DFT results

| Compound | Space group | System | Method | Remark | Result |
|---|---|---|---|---|---|
| CMgN2(11-20) surface | R-3m, rhombohedral | 8.2 Å slab | HSE06 | - | computed bandgap 4.55 eV |
| CdO8Sn6Zn | Pm, monoclinic | neutral point defect V_O (site 6 of 8), vs. pure elements, 32 atoms/cell | LDA | doubtful: it includes the strain energy of another functional's geometry | E_f 2.83 eV |
| Nb2S8SnTi | Cm, monoclinic | - | r2SCAN+D3(BJ) | - | computed bandgap 0.00 eV |
| Cd2Zn2SeTe3 | P3m1 | Bi substituting for Te (site 2 of 3), 1 in 12 | r²SCAN | doubtful: the moment doesn't fit the electron count, so bands are partly filled on this k-mesh | total magnetization of the cell 0.778 μB; largest on-site spin moment 0.196 μB |
| BaO4S(100) surface | Pnma, orthorhombic | 13.3 Å slab | MACE-MPA-0 (machine-learned potential) | - | surface energy per unit area 0.62 J/m^2 |
| V6SnGe | Pm-3 | Ga substituting for Sn, 1 in 4 | r2SCAN+SOC | - | energy of substitution -0.62 eV |
| AlO6Sc3 | R-3, rhombohedral | - | TASK | - | computed largest energy gap near the Fermi level 5.761 eV; computed E_LUMO − E_HOMO 5.761 eV |
| AsPd4(001) surface | P-42_1c, tetragonal | 11.3 Å slab | TM | - | workfunction 4.74 eV |